With HSE06 ΔSCF, we obtain for a Si atom (bonded to 4 C at 1.79 to 1.96 Å; 1.8 Å from the defect's centre; 1.4 Å into the 4H-SiC from the interface at the C face (000-1) of 4H-SiC) at a C dangling bond (backed by three Si) (charge -1; 0.9 Å into the 4H-SiC from the interface at the C face (000-1) of 4H-SiC) in a stack of nitrided SiO2 film on the polar 4H-SiC surfaces (remark: atoms' shifts narrowly missed their lab check; one small model of the interface; the frozen core made Si's shifts 12% too large in test molecules) a XPS binding-energy shift of Si 2p from the same atom's defect-free value of -0.95 eV. Calculations on a Si atom (bonded to 1 H at 1.69 Å and 4 Si at 2.34 to 2.49 Å; bonded to the added H; 7.8 Å into the Si from the other interface) at interstitial H (charge -1; 8.9 Å into the Si from the interface) in a stack of SiO2 on Si(001) (model 3) with PBEsol ΔSCF on HSE06 geometries (remark: atoms' shifts narrowly missed their lab check; one small model of the interface; the frozen core made Si's shifts 12% too large in test molecules) yield a XPS binding-energy shift of Si 2p from the same atom's defect-free value of -0.40 eV, an initial-state part of the defect-induced Si 2p BE shift (same atom, with vs. without the defect) of -0.40 eV and a core-hole screening contribution to the Si 2p shift with respect to the same atom in the absence of the defect of 0.00 eV. Calculations on a Si atom (bonded to 3 O at 1.58 Å and 1 H at 1.61 Å; bonded to the added H; 5.1 Å into the amorphous SiO2 from the interface) at an O vacancy with added H (charge +1; 5.7 Å into the amorphous SiO2 from the interface) in a stack of a-SiO2/a-InGaZnO4 stack (model 2) with HSE06 ΔSCF (remark: atoms' shifts narrowly missed their lab check; one small model of the interface; the frozen core made Si's shifts 12% too large in test molecules) yield a XPS binding-energy shift of Si 2p from the same atom's defect-free value of 1.49 eV. With PBEsol ΔSCF on HSE06 geometries, we obtain for a Si atom (bonded to 3 O at 1.60 to 1.65 Å and 1 Si at 2.58 Å; 1.4 Å from the defect's centre; 3.4 Å into the amorphous SiO2 from the interface) at an O vacancy (charge 0; 3.1 Å into the amorphous SiO2 from the interface) in a stack of bilayer of a-Hf0.5Zr0.5O2 on top of a-SiO2 (remark: atoms' shifts narrowly missed their lab check; one small model of the interface; the frozen core made Si's shifts 12% too large in test molecules) a Si 2p BE shift (reference: mean peak position inside the amorphous SiO2, defect absent) of -0.37 eV, an initial-state component of the Si 2p binding-energy shift, referenced to the average peak position inside the pristine a-SiO2 of 0.30 eV and a final-state term in ΔEB(Si 2p), taking the interior mean of the defect-free amorphous SiO2 as zero of -0.67 eV. Calculations on a Si atom (bonded to 1 F at 1.61 Å and 3 Si at 2.36 to 2.44 Å; bonded to the added F; 1.1 Å into the Si from the interface) at a Si dangling bond (backed by three Si) with added F (charge 0; 0.3 Å into the Si from the interface) in a stack of Si2N2O/Si(001) with PBEsol ΔSCF on HSE06 geometries (remark: atoms' shifts narrowly missed their lab check; one small model of the interface; the frozen core made Si's shifts 12% too large in test molecules) yield a XPS binding-energy shift of Si 2p from the same atom's defect-free value of 0.98 eV, an initial-state part of the defect-induced Si 2p BE shift (same atom, with vs. without the defect) of 0.86 eV and a core-hole screening contribution to the Si 2p shift with respect to the same atom in the absence of the defect of 0.12 eV. Calculations on a Si atom (bonded to 1 O at 1.64 Å, 1 S at 2.03 Å and 2 Ge at 2.43 to 2.44 Å; bonded to the added S; at the Si0.75Ge0.25/SiO2 interface at the channel's lower face) at a Si dangling bond (backed by two Ge and one O) with added S (charge -1; 0.9 Å into the amorphous SiO2 from the Si0.75Ge0.25/SiO2 interface at the channel's lower face) in a stack of Si0.75Ge0.25(001) channel strained to Si with HfO2/SiO2 as gate dielectric with r²SCAN ΔSCF on HSE06 geometries (remark: atoms' shifts narrowly missed their lab check; one small model of the interface; the alloy is an ordered stand-in; the frozen core made Si's shifts 12% too large in test molecules) yield a ΔBE(Si 2p) vs. the interior average of defect-free Si0.75Ge0.25 of 0.78 eV. With PBEsol ΔSCF on r²SCAN geometries, we obtain for the Be-S pair (BeSi–SC) in 4H-carborundum (4H polytype, charge 0, on the C site with 4 Si at 1.89 Å and the Si site with 4 C at 1.89 to 1.90 Å, atom: Si with 3 C at 1.84 Å and 1 S at 2.17 Å, 2.2 Å from the defect) (remark: such values missed their lab check; the frozen core may make Si's shifts 10 to 20% too large) a Si 2p core-level shift relative to the same site in the perfect crystal of 0.54 eV and a Si 2p XPS chemical shift vs. the mean of all silicon sites in the defect-free crystal of 0.51 eV. With PBEsol ΔSCF on HSE06 geometries, we obtain for a Si atom (bonded to 3 O at 1.65 to 1.67 Å and 1 Si at 2.44 Å; 1.3 Å from the defect's centre; 5.7 Å into the amorphous SiO2 from the interface) at an O vacancy (charge 0; 5.5 Å into the amorphous SiO2 from the interface) in a stack of SiO2/GaN(1-100) interface (remark: atoms' shifts narrowly missed their lab check; one small model of the interface; the frozen core made Si's shifts 12% too large in test molecules) a XPS binding-energy shift of Si 2p from the same atom's defect-free value of -0.47 eV, an initial-state part of the defect-induced Si 2p BE shift (same atom, with vs. without the defect) of -0.01 eV and a core-hole screening contribution to the Si 2p shift with respect to the same atom in the absence of the defect of -0.46 eV. Calculations on a Si atom (bonded to 3 O at 1.69 to 1.75 Å and 1 Hf at 2.69 Å; 1.4 Å from the defect's centre; 0.6 Å into the amorphous SiO2 from the interface) at an O vacancy (charge -1; spin moment 1 μB; 0.6 Å into the amorphous SiO2 from the interface) in a stack of monoclinic HfO2(001)/amorphous SiO2 stack with PBEsol ΔSCF on HSE06 geometries (remark: atoms' shifts narrowly missed their lab check; one small model of the interface; the mean of any spin-split line; the frozen core made Si's shifts 12% too large in test molecules) yield a Si 2p BE shift (reference: mean peak position inside the amorphous SiO2, defect absent) of -2.60 eV. With PBEsol ΔSCF on HSE06 geometries, we obtain for a Si atom (bonded to 1 O at 1.68 Å, 1 Ge at 2.41 Å and 2 Si at 2.41 to 2.58 Å; 1.4 Å from the defect's centre; 0.4 Å into the Si0.5Ge0.5 from the interface) at an O vacancy (charge 0; 0.7 Å into the amorphous SiO2 from the interface) in a stack of film of SiO2 on (001) Si0.5Ge0.5 fully strained to Si (remark: atoms' shifts narrowly missed their lab check; one small model of the interface; the alloy is an ordered stand-in; the frozen core made Si's shifts 12% too large in test molecules) a ΔBE(Si 2p) vs. the interior average of defect-free Si0.5Ge0.5 of 1.42 eV, an initial-state component of the Si 2p binding-energy shift, referenced to the average peak position inside the pristine Si0.5Ge0.5 of 1.11 eV and a screening part of ΔBE(Si 2p) vs. avg. BE inside defect-free Si0.5Ge0.5 of 0.31 eV. With HSE06 ΔSCF, we obtain for a Si atom (bonded to 3 Si at 2.36 to 2.50 Å; 2.0 Å from the defect's centre; 7.8 Å into the Si from the other interface) at a Si vacancy (charge 0; 7.5 Å into the Si from the interface) in a stack of coherent Si0.75Ge0.25/Si(001) heterostructure with Si0.75Ge0.25 strained to the substrate (remark: atoms' shifts narrowly missed their lab check; one small model of the interface; the frozen core made Si's shifts 12% too large in test molecules) a XPS binding-energy shift of Si 2p from the same atom's defect-free value of 0.04 eV. Calculations on a Si atom (bonded to 4 Si at 2.34 to 2.35 Å; 2.6 Å from the defect's centre; 7.5 Å into the Si from the interface) at interstitial H (charge -1; 7.3 Å into the Si from the interface) in a stack of coherent Si0.5Ge0.5/Si(001) heterostructure with Si0.5Ge0.5 strained to the substrate with r²SCAN ΔSCF on HSE06 geometries (remark: atoms' shifts narrowly missed their lab check; one small model of the interface; the frozen core made Si's shifts 12% too large in test molecules; includes this model's interface dipole) yield a ΔBE(Si 2p) vs. the interior average of defect-free Si0.5Ge0.5 of -0.50 eV. With r²SCAN ΔSCF, we obtain for a Si atom (bonded to 3 O at 1.63 to 1.66 Å and 1 Si at 2.51 Å; 1.4 Å from the defect's centre; 4.8 Å into the amorphous SiO2 from the electrode's outer plane) at an O vacancy (3.8 Å into the amorphous SiO2 from the electrode's outer plane) in a stack of a-SiO2 between two Ru(0001) contacts (1.1 extra O/nm²) (remark: atoms' shifts narrowly missed their lab check; one small model of the interface; the frozen core made Si's shifts 12% too large in test molecules) a XPS binding-energy shift of Si 2p from the same atom's defect-free value of -1.00 eV. Calculations on a Si atom (bonded to 1 P at 2.29 Å and 3 Si at 2.35 to 2.40 Å; bonded to the added P; 1.8 Å into the Si0.5Ge0.5 from the Si0.5Ge0.5/SiO2 interface at the channel's upper face) at a Si dangling bond (backed by one Ge, one O and one Si) with P in place of the Si (charge 0; 0.5 Å into the Si0.5Ge0.5 from the Si0.5Ge0.5/SiO2 interface at the channel's upper face) in a stack of Si0.5Ge0.5(001) channel strained to Si with HfO2/SiO2 as gate dielectric with HSE06 ΔSCF (remark: atoms' shifts narrowly missed their lab check; one small model of the interface; the alloy is an ordered stand-in; the frozen core made Si's shifts 12% too large in test molecules) yield a XPS binding-energy shift of Si 2p from the same atom's defect-free value of 0.26 eV. With PBEsol ΔSCF on HSE06 geometries, we obtain for a Si atom (bonded to 4 O at 1.60 to 1.68 Å; 4.1 Å from the defect's centre; 0.9 Å into the amorphous SiO2 from the SiO2/Hf0.5Zr0.5O2 interface nearest the channel's lower face) at interstitial H (charge +1; 1.2 Å into the amorphous SiO2 from the SiO2/Hf0.5Zr0.5O2 interface nearest the channel's lower face) in a stack of Si(001)/SiO2/Hf0.5Zr0.5O2 stack (remark: atoms' shifts narrowly missed their lab check; one small model of the interface; a final state kept from drawing electrons into an empty level; the frozen core made Si's shifts 12% too large in test molecules) a XPS binding-energy shift of Si 2p from the same atom's defect-free value of 0.23 eV, an initial-state part of the defect-induced Si 2p BE shift (same atom, with vs. without the defect) of 0.23 eV and a core-hole screening contribution to the Si 2p shift with respect to the same atom in the absence of the defect of 0.00 eV. Calculations on a Si atom (bonded to 4 Si at 2.35 to 2.42 Å; 2.3 Å from the defect's centre; 7.8 Å into the Si from the other interface) at a Si vacancy (charge -1; spin moment 1 μB; 9.3 Å into the Si from the interface) in a stack of Si3N4/Si(001) with HSE06 ΔSCF (remark: atoms' shifts narrowly missed their lab check; one small model of the interface; the mean of any spin-split line; the frozen core made Si's shifts 12% too large in test molecules) yield a Si 2p core-level shift relative to the mean binding energy inside defect-free Si of -0.34 eV. Calculations on the Au-Te pair (AuSi–TeSi) in diamond cubic elemental silicon (charge -1, atom: Si with 3 Si at 2.32 to 2.33 Å and 1 Au at 2.34 Å, 2.3 Å from the defect) with HSE06 ΔSCF on r²SCAN geometries (remark: such values missed their lab check; one k-point can split like atoms by about 0.3 eV; the frozen core may make Si's shifts 10 to 20% too large) yield an EB(Si 2p) − EB(Si 2p, perfect crystal) of -1.09 eV. With r²SCAN ΔSCF, we obtain for a vacancy of N in Si2N2O [Cmc21] (charge +3, atom: Si with 2 O at 1.59 to 1.93 Å, 2 N at 1.68 to 1.70 Å and 1 Si at 2.45 Å, 2.7 Å from the defect) (remark: such values missed their lab check; metastable, as the same atoms form a lower defect; a lower, rearranged state exists; the frozen core may make Si's shifts 10 to 20% too large) an EB(Si 2p) − EB(Si 2p, perfect crystal) of 2.56 eV, an initial-state component of the silicon 2p XPS chemical shift, referenced to the defect-free host of 2.56 eV and a core-hole screening component of the silicon 2p XPS chemical shift vs. the defect-free crystal of 0.00 eV. With r²SCAN ΔSCF, we obtain for Si on Hf's site next to Y on Hf's site in monoclinic HfO2 [P21/c] (charge -1, atom: Si with 4 O at 1.64 to 1.71 Å, part of the defect) (remark: such values missed their lab check; the frozen core may make Si's shifts 10 to 20% too large) a Si 2p core-level binding energy shift relative to substitutional Si on the Hf site in charge state 0 of -0.30 eV, an initial-state component of the Si 2p XPS chemical shift, referenced to silicon substituting for hafnium in the 0 charge state of -0.35 eV and a final-state contribution to the Si 2p core-level shift relative to Si on the Hf site in charge state 0 of 0.05 eV.